Calculated properties

Crystal	Symmetry	Functional	Result
intermetallic CoNiRh$_4$	C2/m	r2SCAN	mean Co Bader volume 10.2 Å³; mean Ni Bader volume 10.6 Å³; mean Rh Bader volume 14.2 Å³
Cs$_4$H$_4$Te$_2$O$_{10}$·10H$_2$O	P$\bar{1}$	r2SCAN	mean Cs Bader volume 35.2 Å³; mean H Bader volume 1.9 Å³; mean Te Bader volume 8.8 Å³; mean O Bader volume 17.7 Å³
Cs3Rb2NaAs2	P3m1	r2SCAN+rVV10	mean Cs Bader volume 43.3 Å³; mean Rb Bader volume 34.1 Å³; mean Na Bader volume 15.9 Å³; mean As Bader volume 61.5 Å³
copper rhodium sulfide (CuRh$_5$S$_8$)	F$\bar{4}$3m	r2SCAN	mean Cu Bader volume 13.9 Å³; mean Rh Bader volume 14.8 Å³; mean S Bader volume 18.7 Å³